DFT results

Q: What does MS2 give for the point defect V_Pt (q = 0) in lithium platinum osmium oxide Li2PtOsO6 (space group #148) (40 atoms per supercell)?
A: The density of states within about 0.4 eV of the Fermi level is 0.322 states/eV per atom.

Task: estimate the WC result for rock-salt ZrN (space group Fm-3m).
Answer: density of states within about 0.4 eV of the Fermi level 0.316 states/eV per atom

Task: estimate the WC result for CsCl-type MgLi.
Answer: density of states within about 0.4 eV of the Fermi level 0.419 states/eV per atom

Task: estimate the PBE result for W substituting for Hf in HfZrMo4 (space group F-43m) (1 in 4).
Answer: density of states within about 0.4 eV of the Fermi level 0.673 states/eV per atom

Task: estimate the LDA result for the point defect Sb_Nb in 3R-NbS2 (space group #160) (25% Sb substitution).
Answer: density of states within about 0.4 eV of the Fermi level 0.483 states/eV per atom

Task: estimate the r²SCAN result for CuTi2S4 (space group I41/amd) (remark: doubtful).
Answer: density of states within about 0.4 eV of the Fermi level 0.443 states/eV per atom

Q: What does r²SCAN give for the Mn-Fe-Pt-Ni compound Mn3Fe2Pt3Ni4 (space group #6) (remark: not the ground state)?
A: The density of states within about 0.4 eV of the Fermi level is 0.762 states/eV per atom, the spin polarisation near the Fermi level is -39.15 % and the largest spin moment on one atom is 3.677 μB.

Task: estimate the PBE result for Ta2AgAl5 (space group P4/mmm).
Answer: density of states within about 0.4 eV of the Fermi level 0.534 states/eV per atom

Q: What does PBE give for Cu2NF (space group #115)?
A: The density of states within about 0.4 eV of the Fermi level is 0.375 states/eV per atom.

Task: estimate the PBEsol result for the point defect N_C (q = 0) in Zr3CN2 (space group #164) (24 atoms per supercell).
Answer: density of states within about 0.4 eV of the Fermi level 0.289 states/eV per atom

Q: What does PBE give for V substituting for Hf (next to 4 N and 2 O) in Hf5N5O2 (space group C2/m) (1 in 15)?
A: The density of states within about 0.4 eV of the Fermi level is 0.144 states/eV per atom, the spin polarisation near the Fermi level is 35.99 % and the net spin moment of the cell is 1.772 μB.

Q: What does PBEsol give for the point defect Ga_Cu in magnesium copper oxide Mg3CuO4 (space group #221) (1 in every 4 substituted)?
A: The density of states within about 0.4 eV of the Fermi level is 0.144 states/eV per atom.

Task: estimate the PBE result for the point defect Ga_Al (next to 4 Ag and 8 Al) in Ag-Al compound AgAl3 (space group #123) (-1% biaxial strain in the (001) plane, 1/24 doping).
Answer: density of states within about 0.4 eV of the Fermi level 0.322 states/eV per atom

Task: estimate the PBE result for Hf4AlN3 (space group P63/mmc).
Answer: density of states within about 0.4 eV of the Fermi level 0.243 states/eV per atom

Task: estimate the PBEsol result for the point defect Sb_Bi in alpha-Bi (6.25% Sb substitution) (remark: doubtful).
Answer: density of states within about 0.4 eV of the Fermi level 0.223 states/eV per atom

Task: estimate the PBE result for the hafnium zirconium niobium nitride Hf4ZrNbN6 (space group #156).
Answer: density of states within about 0.4 eV of the Fermi level 0.318 states/eV per atom